When an O atom (bonded to 1 In, 2 Ga and 1 Zn; 2.98 Å from the defect) at an O vacancy (charge 0; the missing O was bonded to 1 In, 1 Ga and 1 Zn; nearest metals Ga at 1.5 Å, In at 1.9 Å, Zn at 3.0 Å, Zn at 3.4 Å and Zn at 3.7 Å) in InGaZnO4 (amorphous, low density, 5.24 g/cm³) is calculated with LAK on r²SCAN geometries (remark: such values missed their lab check; a learned potential made the glass), the ¹⁷O QCC (C_Q) is 3.24 MHz.